DFT results

Crystal & Space group & System & Functional & Remark & Effective energy of formation of the defect at low temperature, stoichiometric crystal [eV] \\
\hline
Al$_{5}$W & P6$_{3}$22 & W$_{\mathrm{Al}}$, crystallographic position 6g, occupied by Al in the ideal crystal & RPBE + dilute-defect thermodynamics & not checked against measurements & 1.89 \\
ZrSi$_{2}$ & Cmcm & v$_{\mathrm{Zr}}$ & r2SCAN + dilute-defect thermodynamics & not checked against measurements & 1.04 \\
Al$_{3}$Hf & I4/mmm & v$_{\mathrm{Al}}$, Al on 4d in the ideal crystal, tetragonal D0_22 polymorph & RPBE + dilute-defect thermodynamics & not checked against measurements & 2.39 \\
ScAl & Pm-3m & Al on Sc's site & RPBE + dilute-defect thermodynamics & not checked against measurements & 1.12 \\